## BaSrSiS₄ (No. 11)
r2SCAN+rVV10 results
number of electrons in occupied 5p states per Ba atom: 6.0
mean energy of the filled barium 5p states measured from the valence band edge: -12.01 eV
number of electrons in occupied 3p states per Si atom: 2.3
number of electrons in occupied 3p states per S atom: 5.1
mean energy of the filled sulfur 3p states measured from the valence band edge: -1.76 eV

## CaYRh₂Zn (No. 44)
r2SCAN meta-GGA results
number of electrons in occupied 4d states per Y atom: 2.0
DOS-weighted average of E − EF over occupied Y 4d states: -2.28 eV
number of electrons in occupied 4d states per Rh atom: 8.7
DOS-weighted average of E − EF over occupied Rh 4d states: -2.10 eV
number of electrons in occupied 3d states per Zn atom: 10
DOS-weighted average of E − EF over occupied Zn 3d states: -7.10 eV

## Ba₂Pd₄InGa₃ (No. 115)
r2SCAN meta-GGA results
number of electrons in occupied 5p states per In atom: 2.0
DOS-weighted average of E − EF over occupied In 5p states: -2.92 eV
number of electrons in occupied 4s states per Ga atom: 1.4
DOS-weighted average of E − EF over occupied Ga 4s states: -6.19 eV
number of electrons in occupied 4p states per Ga atom: 2.2
DOS-weighted average of E − EF over occupied Ga 4p states: -2.51 eV

## V2RhIr3 (Cmmm)
r2SCAN meta-GGA results
number of electrons in occupied 3d states per V atom: 3.8
DOS-weighted average of E − EF over occupied V 3d states: -2.46 eV
number of electrons in occupied 4d states per Rh atom: 8.2
DOS-weighted average of E − EF over occupied Rh 4d states: -3.47 eV
number of electrons in occupied 5d states per Ir atom: 7.9
DOS-weighted average of E − EF over occupied Ir 5d states: -3.63 eV